H_i in a-In-Ga-Zn-O (In:Ga:Zn = 1:4:1) (mean across sites) was studied in DD-PBE0 (remark: a learned potential made the glass; not checked against measurements), where its lowest one-hop O–O proton transfer barrier, q = +1 equals 0.71 eV.
a single H substituting for one O in amorphous In–Ga oxide of composition In:Ga = 1:2 (mean across sites) was studied in HSE (remark: a learned potential made the glass; not checked against measurements), where its lowest barrier for a single H hop between metal atoms, charge state +1 equals 1.41 eV and its lowest activation energy for one-step transfer of H from metal to oxygen forming OH, charge +1 equals 1.28 eV.
Within HISS, interstitial H in amorphous In-Ga-Zn oxide (In:Ga:Zn = 1:3:6) (mean over sites) (remark: a learned potential made the glass; not checked against measurements) is found to have a lowest one-hop O–O proton transfer barrier, q = +1 of 0.80 eV.
Within HSE, vacant O site in amorphous InGaZnO4 (3 K/ps quench) (averaged over 5 O sites, each coordinated by 1 In, 1 Ga and 2 Zn) (remark: a learned potential made the glass; not checked against measurements) is found to have a lowest single-hop vacancy migration barrier, charge +2 of 0.57 eV.
interstitial H in amorphous In-Ga-Zn oxide (In:Ga:Zn = 3:1:1) (mean over sites) was studied in HSE06 (relaxed in HSE06) (remark: a learned potential made the glass; not checked against measurements; only 6 of 32 sites gave a value; a larger cell would probably lower r2SCAN's barrier at most sites), where its lowest activation energy for one-step transfer of H from metal to oxygen forming OH, charge -1 equals 0.77 eV.
a single H substituting for one O in amorphous In–Zn oxide of composition In:Zn = 5:1 (average, 3 sites, each with 3 In + 1 Zn around it) was studied in HSE (remark: a learned potential made the glass; not checked against measurements; in r2SCAN it would probably ionise first at some sites), where its lowest activation energy for one-step transfer of H from metal to oxygen forming OH, charge +1 equals 1.04 eV.
H_i in a-In-Ga-Zn-O (In:Ga:Zn = 3:2:1) (mean across sites) was studied in HSE06 (relaxed in HSE06) (remark: a learned potential made the glass; not checked against measurements; in r2SCAN it would probably ionise first at some sites), where its lowest barrier for a single H hop between metal atoms, charge state -1 equals 0.78 eV.
an O vacancy in amorphous Ga-Zn oxide (Ga:Zn = 1:2) (mean over sites) was studied in DD-PBE0 (remark: a learned potential made the glass; not checked against measurements), where its lowest single-hop vacancy migration barrier, charge +2 equals 0.79 eV.
oxygen vacancy in amorphous In–Ga–O (In:Ga = 1:1) (average of 7 sites, O surrounded by 2 In + 1 Ga) was studied in HSE (remark: a learned potential made the glass; not checked against measurements), where its lowest single-hop vacancy migration barrier, charge +2 equals 0.73 eV.
Within HSE, a single H substituting for one O in amorphous In–Zn oxide of composition In:Zn = 1:2 (mean across sites) (remark: a learned potential made the glass; not checked against measurements; in r2SCAN it would probably ionise first at some sites) is found to have a lowest activation energy for one-step transfer of H from metal to oxygen forming OH, charge +1 of 1.30 eV and a lowest barrier for a single H hop between metal atoms, charge state +1 of 1.64 eV.
an O vacancy occupied by two H in amorphous In-Ga-Zn oxide with In:Ga:Zn = 2:1:3 (mean across sites) was studied in HISS (remark: a learned potential made the glass; not checked against measurements; a larger cell would probably lower r2SCAN's barrier at some sites), where its lowest single-step Ea (2 M–H → M–H + O–H, q = 0) equals 1.31 eV.
Within HSE, H_i in a-In-Ga-Zn-O (In:Ga:Zn = 3:1:2) (averaged over 3 sites surrounded by 2 In) (remark: a learned potential made the glass; not checked against measurements; in r2SCAN it would probably ionise first at some sites) is found to have a lowest barrier for a single H hop between metal atoms, charge state -1 of 1.14 eV.
Within HSE, H_i in a-In-Ga-Zn-O (In:Ga:Zn = 2:2:1) (mean of 5 sites, metal coordination of the hydroxyl O: 1 In + 1 Ga) (remark: a learned potential made the glass; not checked against measurements) is found to have a lowest one-hop O–O proton transfer barrier, q = +1 of 0.68 eV.
an O vacancy holding one H in amorphous Ga-Zn oxide (Ga:Zn = 1:5) (mean over 6 sites with 4 Zn around the site) was studied in HSE (remark: a learned potential made the glass; not checked against measurements), where its lowest activation energy for one-step transfer of H from metal to oxygen forming OH, charge +1 equals 1.46 eV.
Within r²SCAN, interstitial H in amorphous In-Ga-O with an In/Ga atomic ratio of 3/1 (mean across sites) (remark: a learned potential made the glass; not checked against measurements) is found to have a lowest one-hop O–O proton transfer barrier, q = +1 of 0.53 eV.
interstitial H in amorphous In-Ga-Zn oxide (In:Ga:Zn = 1:2:1) (mean over 3 sites with 1 In around the site) was studied in HSE (remark: a learned potential made the glass; not checked against measurements; in r2SCAN it would probably ionise first at some sites), where its lowest barrier for a single H hop between metal atoms, charge state -1 equals 0.76 eV.
molecular H2 at an interstitial site in a-Ga-Zn-O (Ga:Zn atomic ratio 2:1) (averaged over sites bordering voids) was studied in DD-PBE0 (remark: a learned potential made the glass; not checked against measurements), where its minimum Ea for one intersite jump of H2 (q = 0) equals 0.78 eV and its lowest single-step barrier for H2 → M–H + OH (q = 0) equals 0.84 eV.
an O vacancy occupied by two H in amorphous In-Ga-Zn oxide with In:Ga:Zn = 5:1:6 (mean across sites) was studied in DD-PBE0 (remark: a learned potential made the glass; not checked against measurements; a larger cell would probably lower r2SCAN's barrier at some sites), where its lowest single-step Ea (2 M–H → M–H + O–H, q = 0) equals 1.33 eV and its H2 formation barrier from two metal-bound H (lowest single hop, charge state 0) equals 1.51 eV.
Within r²SCAN, interstitial H in amorphous In-Zn-O with an In/Zn atomic ratio of 2/1 (mean across sites) (remark: a learned potential made the glass; not checked against measurements) is found to have a lowest one-hop O–O proton transfer barrier, q = +1 of 0.72 eV.
Within HSE, an O vacancy in amorphous Ga2O3 (mean over sites) (remark: a learned potential made the glass; not checked against measurements) is found to have a lowest single-hop vacancy migration barrier, charge +2 of 0.59 eV.
Within DD-PBE0, oxygen vacancy in amorphous In–Zn–O (In:Zn = 1:1) (mean across sites) (remark: a learned potential made the glass; not checked against measurements) is found to have a lowest single-hop vacancy migration barrier, charge +2 of 0.58 eV.
two H trapped at one O vacancy in amorphous In–Ga–O with an In:Ga cation ratio of 2:1 (mean across sites) was studied in DD-PBE0 (remark: a learned potential made the glass; not checked against measurements; only 4 of 8 sites gave a value; in r2SCAN it would probably ionise first at some sites), where its lowest single-step Ea (2 M–H → M–H + O–H, q = 0) equals 1.34 eV.
an O vacancy filled by one H in amorphous In-Ga-Zn oxide, In:Ga:Zn atomic ratio 2:3:1 (average, 3 sites, each with 2 In + 2 Ga around it) was studied in HSE (remark: a learned potential made the glass; not checked against measurements; in r2SCAN it would probably ionise first at some sites), where its lowest activation energy for one-step transfer of H from metal to oxygen forming OH, charge +1 equals 1.05 eV.
Within r²SCAN, oxygen vacancy in amorphous In–Ga–O (In:Ga = 1:5) (mean across sites) (remark: a learned potential made the glass; not checked against measurements) is found to have a lowest single-hop vacancy migration barrier, charge +2 of 0.67 eV.